rev-vdW-DF2 gives the dissociation of adsorbed CH3NCH into adsorbed CH3NC and H on Ru(0001) a length of the breaking C-H bond in the transition state of 1.48 angstrom, a modulus of the imaginary harmonic frequency of the transition structure on a rigid slab of 712 cm-1, a Q_ads^TS (Bader, net) of -0.53 e and a ZPE correction to Ea,fwd of -0.16 eV. r2SCAN-D4/SMD//B3LYP-D4 predicts that the aqueous oxidation of the Si-Si bond of Si(OSiH3)3-SiH3 (a cluster model of silicon under its native oxide) by peracetic acid (3 further explicit waters, etchant at 1 mol/L, multistep oxidation) (remark: this method missed its lab check; the change with temperature is unreliable) has a lg(k/s⁻¹) per bond from Eyring theory at 80 °C and c(etchant) = 1 mol/L of 1.4.